Task: estimate the DD-RSH-CAM, with the vacuum from r2SCAN result for the (110) surface of B3 BeS.
Answer: electron affinity by DD-RSH-CAM 2.75 eV and ionisation energy by DD-RSH-CAM at the most stable face 7.43 eV